1. ferroelectric orthorhombic HfO2, Ti replacing Hf (Ti_Hf), charge +2, spin 1, about C1 symmetry, nucleus: Hf with 7 O at 2.02 to 2.28 Å, 2.28 Å from the atom with the most spin: DD-PBE0 on HSE06 geometries (remark: a lower, rearranged state exists; the electron may be partly the host's own) net spin on the atom (in its Voronoi cell) -0.010 electrons